DFT results

Al2NiSc (No. 63), (001) face, d_slab = 13.3 Å
functional: r²SCAN
surface formation energy: 2.1 J m⁻²

Al3Cu3Ag (No. 160), (11-20) face, d_slab = 6.9 Å
functional: mBEEF
remark: doubtful: it includes the strain energy of another functional's geometry
surface formation energy: 1.0 J m⁻²

RuPbTeO6 (No. 149), (11-20) face, d_slab = 10.5 Å
functional: GGA-PBEsol
surface formation energy: 0.6 J m⁻²

ordered Cd0.4Zn0.6S0.6Se0.4 (No. 160), (11-20) face, d_slab = 6.0 Å
functional: r²SCAN
surface formation energy: 0.4 J m⁻²

RuV3 (No. 225), (110) face, d_slab = 4.2 Å
functional: GGA-PBEsol
surface formation energy: 3.0 J m⁻²

half-Heusler RuVSb, (110) face, d_slab = 10.6 Å
functional: r2SCAN+rVV10
surface formation energy: 2.1 J m⁻²

MgO (No. 186), (11-20) face, d_slab = 8.1 Å
functional: r²SCAN
surface formation energy: 1.5 J m⁻²
expt.: MgO (Fm-3m): mean surface energy 1 J/m² (298 K)

ZnPdMg3 (No. 12), (001) face, d_slab = 11.3 Å
functional: HSE06
remark: doubtful: it includes the strain energy of another functional's geometry
surface formation energy: 1.1 J m⁻²

Ag4PdCa5 (No. 123), (101) face, d_slab = 14.1 Å
functional: GGA-PBEsol
surface formation energy: 0.9 J m⁻²

Hg2CdTe3 (No. 22), (110) face, d_slab = 9.0 Å
functional: GGA-PBEsol
surface formation energy: 0.2 J m⁻²

HfIrGe (Pnma), (100) surface, 6.5 Å film
functional: r²SCAN
surface formation energy: 2.0 J m⁻²

BaGeO3 (P212121), (100) surface, 9.1 Å film
functional: r²SCAN
surface formation energy: 0.7 J m⁻²

AlInBSb3 (No. 8), (010) face, d_slab = 6.2 Å
functional: LDA
remark: doubtful: it includes the strain energy of another functional's geometry
surface formation energy: 0.7 J m⁻²

Cu2BaSe2 (No. 164), (11-20) face, d_slab = 6.3 Å
functional: r²SCAN
surface formation energy: 0.3 J m⁻²

NiRhYB2C (No. 119), (100) face, d_slab = 5.4 Å
functional: HSE06
remark: doubtful: it includes the strain energy of another functional's geometry
surface formation energy: 2.3 J m⁻²

NbRb2O3F (No. 107), (100) face, d_slab = 8.0 Å
functional: r2SCAN+D3(BJ)
surface formation energy: 0.7 J m⁻²